## LaPd2Ga [R-3m]
SevenNet-l3i5 (machine-learned potential) results
elastic tensor component C$_{44}$: 17.74 GPa
Poisson's ratio (Hill): 0.397
longitudinal sound velocity v$_l$ (polycrystalline): 3.845 km/s
isotropic aggregate V$_S$: 1.589 km/s
Debye temperature derived from elastic moduli: 193.8 K

## Al$_8$BaCa$_3$ [P3m1, no. 156], neutral Ca vacancy (V$_\text{Ca}$) (next to 12 Al and 4 Ca), 36-atom cell, from the pure elements
PET-OMat-S (machine-learned potential) results
defect formation enthalpy ΔH$_f$: 1.99 eV

## InSSbTe$_2$ [Pm, no. 6], 2D sheet, 1 layer
r2SCAN+D3(BJ)-ATM+SOC results
remark: doubtful
E$_{vac}$ − E$_{CBM}$: 4.85 eV

## BrCsO$_3$ [R3m, no. 160], substitutional Se impurity at the Br site (Se$_\text{Br}$), 1 in 9
DD-r2SCANH results
remark: doubtful
calculated maximum gap around the Fermi energy: 4.777 eV

## Al$_4$W [P1, no. 1], substitutional Pb impurity at the W site (Pb$_\text{W}$) (11-fold site), 1 in 6
HSE06 results
electronic density of states near the Fermi level (within about 0.4 eV): 0.225 states/eV per atom

## TiAsS4 [P2/m], sheet, 2 layers
r2SCAN+D3(BJ) results
electronic density of states near the Fermi level (within about 0.2 eV): 0.340 states/eV per atom

## KNaMoO2F4 [P4/nmm], (100) surface, 6.0 Å film
HSE06 results
average nearest-neighbor distance: 1.980 Å
extent of the slab's atomic coordinates along the surface normal: 6.357 Å
closest atom–atom distance: 1.740 Å

## AgCuGe$_2$La (100) surface [I-4m2, no. 119], 8.5 Å film
HSE06 results
E$_{vac}$ − E$_F$: 3.55 eV

## Ta$_2$TiW$_4$ (001) surface [C2/m, no. 12], 7.1 Å film
EAM (force field) results
surface energy σ: 3.07 J/m2

## PtNiGe [P4/nmm]
MGGAC results
electronic density of states near the Fermi level (within about 0.4 eV): 0.199 states/eV per atom

## Ruddlesden–Popper Ba$_3$O$_7$Sn$_2$
PBEsol results
calculated maximum gap around the Fermi energy: 1.960 eV
calculated energy gap between occupied and unoccupied states: 1.960 eV

## RhScSi$_3$ [Cmmm, no. 65]
PBEsol results
average volume per atom: 16.2 Å³ per atom

## TiSiO4 [P-421m]
PBEsol results
hole conductivity effective mass (directional harmonic mean): 1.834 m0

## Co$_8$NbTa$_2$W [P3m1, no. 156], neutral W antisite on the Ta site (W$_\text{Ta}$) (next to 12 Co, 3 Ta and 1 W), 36-atom cell
vdW-DF-cx results
electronic density of states near the Fermi level (within about 0.4 eV): 1.534 states/eV per atom
DOS spin polarization near E$_F$: -10.28 %
net magnetic moment of the simulation cell (spin only): 14.26 μ_B
largest on-site spin moment: 0.963 μ_B

## Au$_2$NiSb$_6$ (11-20) surface [P-31m, no. 162], 13.6 Å film
PBEsol results
E$_{vac}$ − E$_F$: 4.63 eV

## LaPt2Au2 [Immm]
r2SCAN results
electronic density of states near the Fermi level (within about 0.4 eV): 0.330 states/eV per atom
Voigt–Reuss–Hill shear modulus: 17.32 GPa
polycrystalline Young's modulus (Hill): 49.77 GPa
highest Γ-point phonon frequency of the simulation cell: 189.6 cm-1
Poisson's ratio (Hill): 0.436
longitudinal sound velocity v$_l$ (polycrystalline): 3.202 km/s

## A7 Sb, substitutional Pt dopant (Pt$_\text{Sb}$), 1 in 32
BEEF-vdW results
electronic density of states near the Fermi level (within about 0.4 eV): 0.326 states/eV per atom

## Sc3RuPt2 [P4/mmm]
HSEsol results
calculated band-gap energy: 0.00 eV

## Sn$_2$V, film, in (0001) orientation,, about 7 Å thick, with Ge for the outermost Sn
WC results
E$_{vac}$ − E$_F$: 4.35 eV

## CdHg2Zn2Se5 [R3m]
PET-MAD-S 1.6 (machine-learned potential) results
remark: without LO-TO splitting
maximum zone-center phonon frequency (no LO-TO splitting): 224 cm-1

## V5Pd [C2/m], Cr substituting for V (site 2 of 3), 1 in 20
PBEsol results
electronic density of states near the Fermi level (within about 0.4 eV): 1.020 states/eV per atom

## Br$_6$IrKNaRb [Cm, no. 8]
PBEsol results
enthalpy of mixing ΔH$_{mix}$ from the P-3m1 end members Rb$_2$NaIrBr$_6$ and K$_2$NaIrBr$_6$: 0.201 meV per atom

## A15 Ti3Ir [Pm-3n], Sb substituting for Ti, 1 in 24
BLYP results
remark: doubtful: it includes the strain energy of another functional's geometry
substitution energy E$_{sub}$: 0.57 eV

## H$_6$IrK$_2$Na [Fm-3m, no. 225], substitutional Ti impurity at the Ir site (Ti$_\text{Ir}$), 1 in 4
DD-PBE0 results
remark: doubtful
calculated maximum gap around the Fermi energy: 4.364 eV